First-principles data

NiAs-type CuSn
functional: PBE
minimum optical phonon frequency ω_min at the Γ point (imaginary modes negative): 104.8 1/cm

Hg2Zn2S3Se (P3m1)
functional: Stillinger-Weber (force field)
minimum optical phonon frequency ω_min at the Γ point (imaginary modes negative): 40.84 1/cm

Al4P3As (Amm2), +2.4% uniaxial strain along [010], other dimensions held
functional: PBEsol
minimum optical phonon frequency ω_min at the Γ point (imaginary modes negative): 85.80 1/cm

monoclinic ordered PtGe0.5Si0.5 (P21/m, No. 11)
functional: MACE-MPA-0 (machine-learned potential)
minimum optical phonon frequency ω_min at the Γ point (imaginary modes negative): 29.91 1/cm

tetragonal Sn2TlCuP4 (I-4, No. 82)
functional: PET-MAD-S 1.6 (machine-learned potential)
minimum optical phonon frequency ω_min at the Γ point (imaginary modes negative): 67.80 1/cm

trigonal CrMo2TaN4 (P3m1, No. 156)
functional: MACE-MPA-0 (machine-learned potential)
minimum optical phonon frequency ω_min at the Γ point (imaginary modes negative): 98.90 1/cm

tetragonal OsZrCa3O7 (I4mm, No. 107)
functional: SevenNet-0 (machine-learned potential)
minimum optical phonon frequency ω_min at the Γ point (imaginary modes negative): -110.8 1/cm

CaCl2-type CaBr2 (Pnnm), +1.2% biaxial strain in the (100) plane
functional: PBEsol
minimum optical phonon frequency ω_min at the Γ point (imaginary modes negative): 36.82 1/cm

CrSi2 (P6422)
functional: SevenNet-0 (machine-learned potential)
minimum optical phonon frequency ω_min at the Γ point (imaginary modes negative): 119.0 1/cm

TiTe2, sheet
functional: RPBE
minimum optical phonon frequency ω_min at the Γ point (imaginary modes negative): 90.38 1/cm

orthorhombic Ag2KCl3 (Immm, No. 71)
functional: SevenNet-l3i5 (machine-learned potential)
minimum optical phonon frequency ω_min at the Γ point (imaginary modes negative): -71.37 1/cm

orthorhombic Ru2NbTi (Pmma, No. 51)
functional: MACE-MPA-0 (machine-learned potential)
minimum optical phonon frequency ω_min at the Γ point (imaginary modes negative): 38.70 1/cm

trigonal TiO2 (P3221, No. 154), under biaxial strain of -0.8% in the (0001) plane
functional: Buckingham (force field)
minimum optical phonon frequency ω_min at the Γ point (imaginary modes negative): 53.82 1/cm

tetragonal BaFCl (P4/nmm, No. 129), fixed SrFCl cell
functional: r²SCAN
minimum optical phonon frequency ω_min at the Γ point (imaginary modes negative): 87.64 1/cm

triclinic SbI3Cl8 (P-1, No. 2)
functional: r2SCAN+D3(BJ)-ATM
minimum optical phonon frequency ω_min at the Γ point (imaginary modes negative): 40.41 1/cm
one-third of the trace of the high-frequency dielectric tensor: 4.025
static refractive index n(0) averaged over directions: 2.006

orthorhombic Hf2CTa (Imm2, No. 44)
functional: MACE-MPA-0 (machine-learned potential)
minimum optical phonon frequency ω_min at the Γ point (imaginary modes negative): -108.7 1/cm